Calculated properties

Compound & Space group & System & Functional & Remark & Result \\
\hline
diamond cubic Si & Fd-3m & Ag on Si's site, charge 0, spin 1/2, about Cs symmetry & DD-PBE0 on HSE06 geometries & not the lowest state that a search found; not HSE06's ground state; may be spin-contaminated; sensitive to the k-mesh & net spin on all the Ag atoms 0.15 electrons; net spin on all the Si atoms 0.85 electrons \\
gas-phase reaction Ru(C2H5)Cp(CO)2 + SiH(NH2)3 → RuH(C2H5)(CO)2 + Si(NH2)3(cyclo[CHCHCHCHCH]) & - & second reactant: a molecular model of a hydride on nitride; surface modeled: silicon nitride & transition-state theory with Eckart tunneling on PW6B95-D3(BJ)//ωB97X-D3(BJ) & not checked against measurements; another of the model's groups binds in the highest saddle, which may lie too low & log10 of the rate constant in cm³ molecule⁻¹ s⁻¹ (100 °C, high-pressure limit) -38.6; log10 of the rate constant in cm³ molecule⁻¹ s⁻¹ (200 °C, high-pressure limit) -34.0; log10 of the rate constant in cm³ molecule⁻¹ s⁻¹ (300 °C, high-pressure limit) -31.0; log10 of the rate constant in cm³ molecule⁻¹ s⁻¹ (400 °C, high-pressure limit) -28.9 \\
freestanding (110)-oriented Hf0.5Zr0.5O2 thin film 6 cation layers thick, cut from the ferroelectric orthorhombic Pca2_1 phase & - & polar axis c, Hf and Zr in alternate planes, bare & one-shot HSE06 on r²SCAN+rVV10 orbitals and geometries & not checked against measurements; the k-mesh can miss a band edge & ionisation energy (mean of both faces) 6.62 eV; electron affinity (mean of both faces) 1.38 eV; calculated band gap (counting any surface states) 5.24 eV \\
gas-phase DI process e⁻ + Sn(OH)3 → 2e⁻ + Sn(OH)2⁺ + OH & - & - & B2GP-PLYP-D3(BJ)//ωB97X-D3(BJ) & not checked against measurements & thermochemical threshold energy at 0 K 11.20 eV \\
Pca2₁ Hf0.5Zr0.5O2 & - & clamped to the polar phase's (111) plane at -1% biaxial strain, in its own lowest orientation, one quasi-random Hf16Zr16O64 cell & DFT-LDA & not checked against measurements & energy relative to the polar Pca21 film 0.0 meV per formula unit \\
bare (110)-oriented molybdenum surface & - & surface Mo atom (bonded to H and 10 Mo; level with the adsorbate-free surface's top heavy atom; one of 4 alike) beside reacted H2Se (split into Se (on Mo) and 2 × H (on Mo)), coverage 0.89 per nm² & r²SCAN+rVV10 & other products may be lower & bond length Mo-H 1.92 Å; shortest bond length Mo-Mo 2.65 Å; longest bond length Mo-Mo 3.14 Å \\
shorted metal-ferroelectric-metal structure of Pca2_1 ZrO2(001) with Hf-terminated HfN(111) as top and bottom electrodes & - & 8 cation planes thick, rock-salt HfN strained to fit the film, abrupt single-domain model, polarization counted from cubic fluorite & r²SCAN+rVV10 & not checked against measurements; a band edge is near the Fermi level in r2SCAN+rVV10, so carriers may spill into the film & out-of-plane electric field in the film (negative if it opposes the polarization) -4.2 MV/cm \\
hydroxylated α-quartz SiO2(0001) with 9.7 geminal silanols per nm², after adsorption of 2.8 HCl per nm² & - & removal of one surface atom as H2O(g), 1.44 nm² cell & r²SCAN+rVV10 & not checked against measurements; an upper bound & removal energy (at the easiest site found, with any ligands taken from the surface) 0.88 eV \\
gas-phase reaction In(OiPr)3 → In(OH)(OiPr)2 + propene & - & - & PBE0-D3(BJ) & not checked against measurements & reaction enthalpy at 298 K 71.5 kJ/mol; reaction entropy at 298 K and 1 bar 198 J/(mol K) \\
oxygen vacancy point defect in non-crystalline InGaZnO4 & - & mean over sites & hybrid DFT (HSE06) & a learned potential made the glass; not checked against measurements & lowest single-hop barrier (charge +2, the vacancy moves) 0.65 eV \\
Ti2PbC & P63/mmc & r2SCAN structure & DFT (PBEsol) & - & ballistic conductance per area (across the (0001) plane) 0.289 ×10¹⁵ S/m²; ballistic conductance per area (across the (10-10) plane) 0.679 ×10¹⁵ S/m²; ballistic conductance per area (across the (11-20) plane) 0.678 ×10¹⁵ S/m²; ballistic conductance per area (across the (10-11) plane) 0.674 ×10¹⁵ S/m² \\
stacking fault on (1 1 0) with displacement vector 1/4[1 -1 1] in C11b MoSi2 & - & - & DFT (r2SCAN) & not checked against measurements & stacking fault energy 0.326 J/m² \\
monoclinic (P21/c) ZrO2 with Al on 12.5% and Si on 6.25% of cation sites and compensating vacancies on 3.12% of O sites & - & stress-free, one quasi-random Zr26Al4Si2O62 cell & r²SCAN+rVV10 & not checked against measurements; the polar phase is strongly distorted & energy relative to the polar Pca21 phase -81.8 meV per formula unit \\
gaseous Y(OMe) & - & name: methoxoyttrium & ωB97X-D3(BJ) & - & zero-point energy 1.121 eV; lowest harmonic wavenumber 125 cm-1; highest harmonic wavenumber 3106 cm-1 \\
monoclinic hafnium oxide & - & N interstitial, charge 0, at a 3-fold site of O, C1 symmetry, local vibrational mode: the only one, mainly a stretch of O-N & RPBE at r²SCAN's lattice & its lab check passed, but had no case like this & harmonic wavenumber 967 cm-1 \\
CH3N(CH3)CHC(CH3)O/δ-Ni2Si(100) (Ni-terminated, axes b < a < c) & - & - & r²SCAN+rVV10//rev-vdW-DF2 & the same calculation in rev-vdW-DF2 missed its lab check & formation energy (against CH4(g), H2O(g), NH3(g) and H2(g)) 4.07 eV \\
one Mg atom filling a monovacancy 4.5 Å beneath the Ti(0001) surface & - & - & RPBE on rescaled rev-vdW-DF2 geometries & the same calculation in rev-vdW-DF2 missed its lab check on pure metals; magnetic, but relaxed without spin & substitution energy (Mg taken from solid Mg, Ti returned to solid Ti) 0.41 eV \\
a single H adatom on bare TiN(100) & - & - & transition-state theory on r²SCAN+rVV10 & this method missed its lab check on barriers; the program warned about an electronic state & rate per path of hopping in the easiest direction (25 °C) 6400 s⁻¹; rate per path of hopping in the easiest direction (100 °C) 450000 s⁻¹; rate per path of hopping in the easiest direction (250 °C) 5.9e+07 s⁻¹; rate per path of hopping in the easiest direction (400 °C) 8.9e+08 s⁻¹ \\
F-substituted IrSi(011) (Si-terminated, one Si → F, site depth 4.5 Å) & - & axes b < a < c & BEEF-vdW on rescaled rev-vdW-DF2 geometries & the same calculation in rev-vdW-DF2 missed its lab check on pure metals & substitution energy (F taken from gaseous HF minus ½ H2, Si returned to solid Si) 4.24 eV \\
electron-induced heterolytic cleavage SiH2(SH) → SiH(SH)⁺ + H⁻ in the gas phase & - & - & B2GP-PLYP-D3(BJ)//ωB97X-D3(BJ) & not checked against measurements & thermochemical threshold energy at 0 K 10.46 eV \\
gas-phase dissociative ionization e⁻ + CoCp(CO) → Co(CO) + Cp⁺ + 2 e⁻ & - & - & CCSD(T)//ωB97X-D3(BJ) & not checked against measurements; some of this molecule's thresholds have a large triples correction & thermochemical threshold energy at 0 K 12.58 eV \\
Rh(acac) adsorbed on Rh(111) & - & acac: acetylacetonate & r²SCAN+rVV10//rev-vdW-DF2 & the same calculation in rev-vdW-DF2 missed its lab check; the slab's lower magnetic state isn't used & formation energy (against Rh(s), CH4(g), H2O(g) and H2(g)) 5.96 eV \\
gaseous TaH2F2 & - & name: difluorodihydridotantalum & ωB97M-V without VV10//ωB97X-D3(BJ) & - & dipole moment 1.26 D \\
the Σ3 (22-1)/(001)[1-10] asymmetric tilt grain boundary in fluorite CoSi2 & - & - & DFT (r2SCAN) & not checked against measurements; a lower structure may exist & grain boundary energy 0.881 J/m²; excess volume per area 0.11 Å \\
Ge-substituted perovskite BaTiO3 (1 Ge on Ti sites per 8 formula units) & - & stress-free, space group R3m, pseudocubic axes a ≤ b ≤ c & r²SCAN+rVV10 & this method missed its lab check; the cell is polar, so this may be a frozen ferroelectric's response & soft-mode frequency along a 181 cm-1; soft-mode frequency along b 181 cm-1; soft-mode frequency along c 181 cm-1; soft-mode share of the ionic permittivity along a 0.17; soft-mode share of the ionic permittivity along b 0.17; soft-mode share of the ionic permittivity along c 0.17 \\
(N, F) co-doped CaTiO3 perovskite (1 N and 1 F on O sites per 8 f.u.) & - & lowest arrangement found, stress-free, space group P1, pseudocubic axes a ≤ b ≤ c & r²SCAN+rVV10 & this method missed its lab check; functionals disagree on how polar it is; the cell is polar, so this may be a frozen ferroelectric's response & soft-mode frequency along a 98 cm-1; soft-mode frequency along b 98 cm-1; soft-mode frequency along c 93 cm-1; soft-mode share of the ionic permittivity along a 0.11; soft-mode share of the ionic permittivity along b 0.10; soft-mode share of the ionic permittivity along c 0.68 \\
transition state of the gas-phase oxidative addition Rh(acac) + NH3 → RhH(acac)(NH2) & - & singlet path; acac: acetylacetonate & ωB97X-D3(BJ) & - & magnitude of the imaginary frequency 936 cm-1; total Hirshfeld charge on the first reactant's atoms 0.15 e \\
an isolated pair of neutral K and Xe atoms & - & lowest electronic state found, classical scattering by the repulsive part of the potential, by centre-of-mass energy & scalar-relativistic r²SCAN & not checked against measurements & momentum-transfer cross section (at 100 eV) 5.35 Å²; momentum-transfer cross section (at 300 eV) 3.04 Å²; momentum-transfer cross section (at 1000 eV) 1.47 Å²; momentum-transfer cross section (at 3000 eV) 0.717 Å² \\
RhCl(PF3) adsorbed on Al/Rh-terminated RhAl(110) & - & - & optB88-vdW//rev-vdW-DF2 & the same calculation in rev-vdW-DF2 missed its lab check; some starts fell apart, so it may be short-lived & formation energy (against Rh(s), HCl(g), HF(g), PH3(g) and H2(g)) -3.84 eV \\
O vacancy near the a-Al2O3/ZnO(11-20) interface & - & 2.3 Å into the ZnO from interface 1, total charge +1, reaction: H in the O vacancy → the vacancy + H on a nearby anion & r²SCAN + transition-state theory with a kT/h prefactor & one path at one site in one model; not checked against measurements & log10 of the zero-point-corrected forward rate per second (at 125 °C) -5.8; log10 of the zero-point-corrected forward rate per second (at 400 °C) 2.1 \\
diamond (carbon) & - & Cu at a substitutional site, charge 0, spin 3/2, about Td symmetry, nucleus: C with 3 C at 1.50 Å and 1 Cu at 1.79 Å, 1.79 Å from the atom with the most spin, mean of 4 alike & hybrid DFT (HSE06) & - & principal ¹³C hyperfine value (smallest in size) 8.15 MHz; principal ¹³C hyperfine value (middle in size) 8.15 MHz; principal ¹³C hyperfine value (largest in size) 55.0 MHz; core-polarization part of the isotropic ¹³C hyperfine coupling -18.6 MHz \\
amorphous indium gallium zinc oxide with an atomic ratio of In:Ga:Zn = 3:1:2 & - & In atom (with a share of the trapped electrons; neighbours O at 2.15, 2.22 and 2.49 Å; nearest metal Zn at 2.96 Å; 3.93 Å from the defect) at interstitial H (charge -1; as a hydroxyl; nearest metals Zn at 2.4 Å, Zn at 2.4 Å, Zn at 2.6 Å, In at 2.6 Å and In at 2.7 Å) & r²SCAN ΔSCF & not checked against measurements; a learned potential made the glass; it may ionize in a larger cell; metals trap two of the electrons, and in HSE06 such forms are almost never as stable as charge +1; without the cell's charged background, about 0.2 eV higher per unit of positive charge & core-level In 3d binding-energy shift (relative to its element's mean in the defect-free film) -0.84 eV \\